- SiSn (P3m1), -2.25% biaxial strain in (0001), no Poisson relaxation: GFN1-xTB (tight binding) energy relative to the unstrained cell 12.24 meV/atom, mean in-plane stress, positive in tension -3.360 GPa
- Zr5Si4 (R-3m), biaxial ε∥ = +0.75%, (0001) plane: SG4 (remark: doubtful) energy relative to the unstrained cell 0.573 meV/atom
- Mo6Al7 (R-3m), +2% uniaxial strain along [0001]: PET-OMAD-S (machine-learned potential) energy relative to the unstrained cell 5.245 meV/atom, uniaxial stress, positive in tension 5.735 GPa
- Mg2Fe2Ge2N (C2/m), +1.5% biaxial strain in (010), no Poisson relaxation: PET-MAD-S 1.6 (machine-learned potential) energy relative to the unstrained cell 4.717 meV/atom, mean in-plane stress, positive in tension 3.507 GPa
- BaAs2O6 (C2/c), +1.5% uniaxial deformation along [001]: DFT-PBEsol energy relative to the unstrained cell 1.146 meV/atom, uniaxial stress, positive in tension 1.885 GPa
- Sn4GeSi3 (Cm), +1.6% biaxial strain in (001), no Poisson relaxation: SevenNet-0 (machine-learned potential) energy relative to the unstrained cell 4.691 meV/atom, mean in-plane stress, positive in tension 1.632 GPa
- rhombohedral molybdenum disulfide, under +4.5% shear between [11-20] and [0001]: r²SCAN+rVV10 energy relative to the unstrained cell 1.813 meV/atom, shear stress 0.702 GPa
- YScSe (P4/nmm), biaxial ε∥ = -0.8%, (001) plane: MACE-MPA-0 (machine-learned potential) energy relative to the unstrained cell 1.407 meV/atom, mean in-plane stress, positive in tension -1.288 GPa